Compound; Symmetry; System; Functional; Remark; Result
the reaction IrCl3* → IrCl2* + Cl* on Si-terminated IrSi(011) (axes b < a < c) precovered with 12.7 H per nm²; -; 1.57 nm² cell; harmonic transition-state theory on optB88-vdW//rev-vdW-DF2; "the same calculation in rev-vdW-DF2 missed its lab check on clean surfaces' barriers; the barrier may be too high, as the path starts above the reactants' lowest state; no saddle, and the path may rise further; may be too fast, as any rise to the separated fragments isn't counted"; log10(reaction probability per collision from the gas) at 300 °C, site blocking by the layer ignored 0.0
interstitial hydrogen near the interfaces of Si₃N₄ with the two polar faces of GaN; -; 2.3 Å into the GaN from interface 1, the Ga face, (0001), of GaN against Si3N4, bonded to 1 N at charge +1, bonded to 2 Ga at charge -1, Fermi level at the VBM of GaN, against H2 molecules; HSE06; "one site in one model; not checked against measurements"; "formation energy, charge state +1 -0.80 eV; formation energy, charge state 0 2.96 eV; formation energy, charge state -1 4.84 eV"
borosilicate glass with four B to 15 Si (modelled as Si30B8O72); -; one He atom, at one cell's bottleneck, in a ring of 8 Si, 3 B and 11 O atoms, centred 1.99 Å from the nearest atom of the undisturbed glass, closest contact He to O 2.34 Å; PBE0-D3(BJ) on r2SCAN+rVV10 geometries; "not checked against measurements; the glass is a bond-switching model"; "permeation barrier (highest point on the lowest-barrier path through the glass, relative to the free gas) 0.20 eV; bottleneck energy of the easiest diffusion path through the glass, relative to the most stable site 0.26 eV"
amorphous gallium-zinc oxide (1:1 Ga:Zn); -; "Ga atom (neighbours O at 1.86, 1.90 and 1.91 Å; H at 1.56 Å; nearest metal Ga at 2.93 Å; 1.56 Å from the defect) at an O vacancy holding one H (charge -1; as H on metal; the missing O was bonded to 1 Ga and 3 Zn; nearest metals Ga at 1.8 Å, Zn at 2.6 Å, Zn at 2.6 Å, Zn at 2.7 Å and Ga at 2.8 Å)"; r2SCAN; "not checked against measurements; a learned potential made the glass; metals trap two of the electrons; includes a lasting rearrangement of the glass; without the cell's charged background, about 0.2 eV higher per unit of positive charge; with the core hole its sign may differ"; "initial-state Ga 1s core-level binding energy shift relative to the Ga average in the defect-free film 0.62 eV; initial-state gallium 1s core-electron binding energy minus that of the same atom without the defect 0.40 eV"
MoCl* dissociation to Mo* + Cl* on Si-precovered (5.9 nm⁻²) Si-terminated Mo₃Si(110); -; 1.35 nm² cell; r2SCAN+rVV10//rev-vdW-DF2; "the same calculation in rev-vdW-DF2 missed its lab check on clean surfaces' barriers; the surface itself rearranges; the products may have a lower form, or attract; the top lies below the separated reactants or products"; E_a of the reverse step, with the products adsorbed apart as the reference -0.22 eV
fluorinated monoclinic HfO₂(1̄11) surface with 18.3 F atoms per nm²; -; one impact of a neutral 35 eV Ar atom, incident along the normal, aimed at a point 0.1 Å from the highest atom, which is F, on a line that passes 0.08 Å from F 1.8 Å above the top and 0.69 Å from Hf at the top, slab at 0 K; r2SCAN molecular dynamics; one trajectory, not a mean; "maximum depth d_max of Ar below the topmost host atom (negative above it) -2.52 angstrom; minimum projectile–F distance along the trajectory 1.42 angstrom; minimum projectile–Hf distance along the trajectory 2.75 angstrom"
amorphous gallium-zinc oxide (1:2 Ga:Zn); -; Zn atom (bonded to 4 O at 1.88 to 2.40 Å), defect-free, quenched sample 4; LAK on r2SCAN geometries; "such values missed their lab check; a learned potential made the glass"; C_Q (e²qQ/h) of ⁶⁷Zn 48.2 MHz
[Co(C₇H₆N₂)(OH)(H₂O)₃]+ (solvent: water); -; "trigonal bipyramidal, quartet, ligand bound by 1 ring N, protonated at ring N; ligand, in any protonation state: benzimidazole"; B3LYP-D4/C-PCM with no outer waters; -; harmonic wavenumber of the highest-frequency mode 3835 1/cm
the aqueous cleavage of the Hf-O bond of Hf(OH)F2-OHf(OH)3 (a cluster model of HfO2) by OH⁻; -; 3 further explicit waters, etchant at 1 mol/L, hydrolysis; ωB97M-V/SMD//B3LYP-D4; "this method missed its lab check; the metal has fewer neighbors than in many solids, so may react far more easily than its film; the metal may hold too few waters; ωB97M-V's barriers on metals are below measured ones; forms with a further bridge, which can be much lower, were left out"; "overall free-energy barrier ΔG‡ (25 °C, largest climb from the reactants or any earlier minimum) 64.8 kJ/mol; log₁₀(k_TST/s⁻¹) per bond (25 °C, [etchant] = 1 M) 1.4"
gas-phase abstraction Ir(ethylcyclopentadienyl)(CO)2 + CH₃ → Ir(cyclo[C(CH₂CH₂)CHCHCHCH])(CO)₂ + CH₄; -; -; PBE0-D3(BJ)//ωB97X-D3(BJ); the same calculation in ωB97M-V missed its lab check on activation energies; enthalpy of activation at 298 K (doublet pathway, from separated reactants) 39.0 kJ/mol
added oxygen atom in amorphous Pd₈₀Si₂₀; -; mean over cells, without zero-point energy; RPBE on rescaled r2SCAN geometries; "not checked against measurements; a learned potential made the glass"; absorption energy per atom at the most stable site relative to triplet-state O₂ gas -0.39 eV
bare Mo(110); -; ordered monolayer of the thiol C6HF5S (R-SH → RS* + ½ H2, R = pentafluorophenyl), 2.86 molecules per nm², 1 per cell; optB88-vdW on rev-vdW-DF2 geometries; "this kind of calculation missed its lab check; such changes were mostly too negative; noisy by about 0.05 eV; a packing with broken molecules is lower, so the layer may not last"; change in work function after coating (Δφ) 0.13 eV
reaction SiCl* → Cl* + Si* on Ru/Si-terminated CsCl-type RuSi(110) precovered with 6.2 P per nm²; -; 0.97 nm² cell; harmonic transition-state theory on r2SCAN+rVV10//rev-vdW-DF2; "the same calculation in rev-vdW-DF2 missed its lab check on clean surfaces' barriers; the barrier may be too high, as the path starts above the reactants' lowest state; the surface itself rearranges"; "log10 of the forward rate constant in s⁻¹ at 200 °C 1.6; log10 of the forward rate constant in s⁻¹ at 300 °C 3.6; log10 of the forward rate constant in s⁻¹ at 400 °C 5.0"
Cu(110) clean surface; -; reaction ZnEt2 → ZnEt* + Et* (dissociative adsorption), 1.08 nm² cell; transition-state theory on rev-vdW-DF2//r2SCAN+rVV10; r2SCAN+rVV10 missed its lab check on barriers; "log10 of the rate constant in s⁻¹ from the adsorbed state at 100 °C 11.3; log10 of the rate constant in s⁻¹ from the adsorbed state at 200 °C 11.6; log10 of the rate constant in s⁻¹ from the adsorbed state at 300 °C 11.8; log10 of the rate constant in s⁻¹ from the adsorbed state at 400 °C 12.0"
α-quartz SiO₂; -; gallium-sulfur pair (Ga_Si–S_O), charge 0, spin 1/2, about C1 symmetry, nucleus: O with 2 Si at 1.61 to 1.62 Å, 3.07 Å from the atom with the most spin; PBEsol on HSE06 geometries; -; "isotropic ¹⁷O hyperfine constant A_iso -3.17 MHz; ¹⁷O dipolar hyperfine coupling T (A∥ = a_iso + 2T) -2.02 MHz; ¹⁷O quadrupolar coupling constant C_Q -5.23 MHz; site spin magnetisation (Voronoi-cell integration) 0.013 electrons"
SiC; P6₃mc; indium replacing silicon at the carbon-core 90° Shockley partial basal dislocation, 4H polytype, Burgers vector 1/3⟨1-100⟩, line along ⟨11-20⟩, glide plane (0001), core structure: glide set, with the single-period reconstruction, one defect per 12.3 Å of line; r2SCAN; -; "nearest-neighbour distance of In in the bulk, charge state -1 2.12 angstrom; net charge on the indium atom from Löwdin population analysis, for the bulk defect with total charge -1 0.66 e"